Formula  System  Method  Remark  Result
α-SiO<sub>2</sub>(0001) (quartz) bearing 9.7 geminal Si-OH groups per nm²  ordered monolayer of the silanetriol C11H26O4Si (O-H* + R-Si(OH)3 → O-Si(OH)2R* + H2O, R = 11-hydroxyundecyl)  rev-vdW-DF2  not checked against measurements; the silanes aren't cross-linked; a small difference, which magnifies errors; at one density or more, includes a rearrangement of the surface  reaction energy per added molecule (on going from 3.25 to 4.87 per nm², negative if favourable) -1.4 eV
clean monoclinic ZrO<sub>2</sub>(-111)  ordered monolayer of the carboxylic acid C7H6O2 (R-COOH → RCOO* + H*, R = phenyl, H* on a surface anion)  rev-vdW-DF2  not checked against measurements; a small difference, which magnifies errors  reaction energy per added molecule (on going from 2.25 to 4.51 per nm², negative if favourable) -1.8 eV
a-TiO<sub>2</sub> with a surface OH coverage of 4.1 per nm²  inhibitor layer of pyridine (bound by pyridine + H* → C5H6N*), 1.46 nm² supercell  rev-vdW-DF2//r2SCAN+rVV10  r2SCAN+rVV10 missed its lab check on layers' densities and losses; one patch of a glass that a learned potential made  reaction energy per added molecule (from 0 to 0.7 per nm²) -1.40 eV
alpha-phase Al<sub>2</sub>O<sub>3</sub> with a clean exposed (0001) plane  ordered monolayer of the phosphonic acid C12H27O3P (R-PO(OH)2 → RPO3H* + H*, R = dodecyl, H* on a surface anion)  optB88-vdW on rev-vdW-DF2 geometries  not checked against measurements; a small difference, which magnifies errors; at one density or more, protons moved, so the layer isn't quite the equation's product; at one density or more, includes a rearrangement of the surface  reaction energy per added molecule (on going from 2.56 to 3.41 per nm², negative if favourable) -3.4 eV; reaction energy per added molecule (on going from 3.41 to 5.11 per nm², negative if favourable) -4.4 eV
bare monoclinic HfO2(001)  ordered monolayer of the thiol C12H23F3S (R-SH → RS* + H*, R = 12,12,12-trifluorododecyl, H* on a surface anion)  BEEF-vdW on rev-vdW-DF2 geometries  not checked against measurements; a small difference, which magnifies errors; at one density or more, includes a rearrangement of the surface  reaction energy per added molecule (on going from 2.53 to 3.79 per nm², negative if favourable) -0.8 eV
(0001) face of bare ruthenium  ordered monolayer of the carboxylic acid C13H23F3O2 (R-COOH → RCOO* + ½ H2, R = 12,12,12-trifluorododecyl)  r2SCAN+rVV10 on rev-vdW-DF2 geometries  not checked against measurements; a small difference, which magnifies errors  reaction energy per added molecule (on going from 3.17 to 3.97 per nm², negative if favourable) -2.5 eV; reaction energy per added molecule (on going from 3.97 to 4.54 per nm², negative if favourable) -3.2 eV
(110) face of bare tantalum  ordered monolayer of the carboxylic acid C5H10O2 (R-COOH → RCOO* + ½ H2, R = butyl)  rev-vdW-DF2  not checked against measurements; a small difference, which magnifies errors; at one density or more, a carboxylate has bent over, and binds through its carbon too  reaction energy per added molecule (on going from 3.72 to 4.35 per nm², negative if favourable) -6.2 eV; reaction energy per added molecule (on going from 4.35 to 5.21 per nm², negative if favourable) -0.4 eV
clean TiN(100) surface  ordered monolayer of the phosphonic acid C12H27O3P (R-PO(OH)2 → RPO3H* + ½ H2, R = dodecyl)  r2SCAN+rVV10 on rev-vdW-DF2 geometries  not checked against measurements; a small difference, which magnifies errors  reaction energy per added molecule (on going from 3.20 to 3.74 per nm², negative if favourable) -4.7 eV; reaction energy per added molecule (on going from 3.74 to 4.48 per nm², negative if favourable) -4.7 eV